DFT (r2SCAN) run on hexagonal Gd2O3 finished: magnetic moment per atom = 2.80 μB/atom
DFT (PBEsol) run on Ba3NF3 (P21/m), (010)-oriented surface, thickness t = 10.0 Å finished: calculated energy band gap = 1.10 eV
DFT (r2SCAN) run on Pd3S8 (R-3) finished: lattice parameter along the a axis = 8.403 angstrom, length of lattice vector c = 9.881 angstrom
BEEF-vdW run on Al2Cu5 (R-3m), (0001)-oriented surface, thickness t = 14.3 Å finished: electron work function = 5.03 eV